Calculated properties

According to HSE06, monoclinic Al2B6P2Sb5As (Cm) (remark: doubtful: it includes the strain energy of another functional's geometry) has an E_form of 0.26 eV per atom. According to HSE06, tetragonal Rb2CaBr4 (I4/mmm) has an E_form of -2.08 eV per atom. At the r2SCAN level, monoclinic Ba2BiNbO6 (C2/m) (remark: doubtful: it includes the strain energy of another functional's geometry) shows an E_form of -2.68 eV per atom. According to MS-B86bl, rhombohedral YAl3O6 (R-3) has an E_form of -2.92 eV per atom. At the MACE-MPA-0 (machine-learned potential) level, tetragonal Fe7Ga (I4/mmm) shows an E_form of -0.05 eV per atom. According to PET-OMat-S (machine-learned potential), tetragonal Sr3Tl (P4/mmm) has an E_form of -0.23 eV per atom. According to r2SCAN+rVV10, monoclinic Ti2ZnBr4 (C2/m) has an E_form of -1.10 eV per atom. According to r2SCAN, tetragonal SrMnCdP (P4/nmm) has an E_form of -0.62 eV per atom.